Relaxed structures from a DFT study of N on O's site next to a vacancy of O in MgO (Fm-3m)

They can include metastable forms, forms that only their symmetry keeps from distorting, and reference structures, such as a clean host or a free molecule. Many lattices were held, and may come from another functional. Learned potentials proposed many of the starting structures, and made any amorphous part.

A supercell with the defect (80 Mg, 1 N and 78 O atoms, net moment 1 μB), relaxed in HSE06:
159
Lattice="4.2038 8.4076 -8.4076 8.4076 8.4076 4.2038 8.4076 -8.4076 4.2038" pbc="T T T"
Mg 4.204 6.307 -6.307
O 6.308 6.31 -6.303
Mg 8.408 6.304 -6.304
Mg 6.307 8.399 -6.315
O 8.407 8.41 -6.302
O 8.404 2.105 -4.196
Mg 10.508 2.1 -4.201
O 12.615 2.104 -4.198
O 2.107 4.209 -4.21
Mg 4.206 4.204 -4.204
O 6.306 4.197 -4.212
Mg 8.408 4.202 -4.202
O 10.512 4.211 -4.194
O 4.204 6.306 -4.209
Mg 6.306 6.292 -4.209
O 8.41 6.305 -4.206
Mg 10.512 6.306 -4.202
O 6.307 8.428 -4.183
Mg 8.411 8.405 -4.2
O 10.517 8.41 -4.209
O 8.392 10.511 -4.186
Mg 10.524 10.509 -4.21
O 10.506 12.604 -4.195
O 12.613 14.713 -4.198
Mg 6.304 0.009 -2.103
O 8.405 0.002 -2.102
Mg 10.509 0 -2.106
O 12.615 0.003 -2.098
O 2.105 2.105 -2.101
Mg 4.204 2.104 -2.101
O 6.303 2.101 -2.101
Mg 8.405 2.104 -2.104
O 10.514 2.102 -2.098
Mg 12.605 2.101 -2.114
O 14.715 2.101 -2.115
O 4.199 4.198 -2.107
Mg 6.305 4.2 -2.101
O 8.413 4.197 -2.103
Mg 10.511 4.205 -2.1
O 12.617 4.199 -2.096
Mg 14.715 4.212 -2.116
O 16.808 4.196 -2.095
O 6.306 6.26 -2.136
Mg 8.415 6.296 -2.098
O 10.518 6.303 -2.103
Mg 12.614 6.304 -2.102
O 14.709 6.3 -2.096
Mg 6.307 8.297 -2.064
O 8.434 8.42 -2.137
Mg 10.523 8.397 -2.1
O 12.616 8.405 -2.102
Mg 14.716 8.407 -2.105
O 16.787 8.41 -2.074
Mg 8.511 10.498 -2.091
O 10.535 10.512 -2.105
Mg 12.619 10.51 -2.101
O 14.71 10.513 -2.101
Mg 16.807 10.506 -2.095
Mg 10.524 12.619 -2.102
O 12.615 12.614 -2.103
Mg 14.714 12.611 -2.103
Mg 14.714 2.1 -0.092
Mg 6.305 -2.093 0.008
O 8.402 -2.104 -0.006
Mg 10.51 -2.102 -0.001
O 2.109 -0.002 0.006
Mg 4.203 0.002 -0.001
O 6.304 0.001 0.002
Mg 8.405 0.002 -0.002
O 10.503 0.003 -0.007
Mg 12.61 -0.002 0.002
Mg 2.102 2.101 -0.006
O 4.204 2.101 0
Mg 6.305 2.107 -0.001
O 8.403 2.102 -0.001
Mg 10.495 2.101 -0.008
O 12.631 2.104 0.017
Mg 4.205 4.208 -0.002
O 6.303 4.202 0.001
Mg 8.402 4.208 0
O 10.519 4.194 0.003
Mg 12.61 4.201 0.002
O 14.713 4.185 0.018
Mg 16.817 4.204 0.001
Mg 6.304 6.346 0.005
O 8.436 6.278 -0.003
Mg 10.507 6.307 0
O 12.615 6.302 0.005
Mg 14.713 6.32 -0.009
O 16.807 6.3 0.008
Mg 18.916 6.31 -0.005
Mg 8.366 8.41 -0.004
O 10.512 8.41 -0.003
Mg 12.61 8.409 0.001
O 14.706 8.409 0.006
Mg 16.816 8.411 -0.003
O 18.916 8.407 0.004
Mg 10.521 10.51 0.01
O 12.613 10.509 0
Mg 14.712 10.509 0.001
O 4.204 -4.2 2.103
Mg 6.305 -4.2 2.115
O 8.407 -4.201 2.101
Mg 10.509 -4.203 2.101
O 6.306 -2.105 2.098
Mg 8.408 -2.105 2.102
O 10.503 -2.104 2.094
Mg 12.605 -2.111 2.105
Mg 6.307 0 2.103
O 8.404 -0.002 2.098
Mg 10.499 -0.011 2.101
O 12.586 0.013 2.065
Mg 4.212 2.104 2.091
O 6.302 2.102 2.105
Mg 8.401 2.104 2.1
O 10.485 2.105 2.096
Mg 12.509 2.091 2.111
Mg 6.303 4.212 2.099
O 8.406 4.202 2.105
Mg 10.495 4.211 2.101
O 12.628 4.187 2.1
O 16.798 4.188 2.1
Mg 14.713 4.298 2.105
O 6.303 6.283 2.125
Mg 8.403 6.313 2.096
O 10.516 6.301 2.104
Mg 12.602 6.318 2.102
O 14.711 6.322 2.104
Mg 16.822 6.318 2.1
O 18.914 6.304 2.101
O 8.435 8.411 2.129
Mg 10.505 8.408 2.1
O 12.61 8.409 2.104
Mg 8.408 -4.204 4.203
O 10.504 -4.209 4.202
O 8.409 -2.102 4.203
Mg 10.513 -2.1 4.202
O 12.582 -2.129 4.199
Mg 8.412 -0.002 4.203
O 10.508 0.002 4.199
Mg 12.654 0.003 4.199
N 14.713 0.03 4.173
O 8.408 2.102 4.203
Mg 10.499 2.101 4.212
O 12.586 2.137 4.19
O 16.84 2.137 4.189
Mg 8.406 4.208 4.202
O 10.506 4.21 4.201
Mg 12.608 4.201 4.206
O 14.712 4.184 4.184
Mg 16.818 4.2 4.205
Mg 10.507 6.306 4.203
O 12.615 6.303 4.202
Mg 8.405 8.406 4.199
Mg 14.714 2.064 4.312
Mg 12.614 -2.096 6.301
Mg 14.711 -0.003 6.266
Mg 16.821 2.097 6.315
O 14.712 2.136 6.35
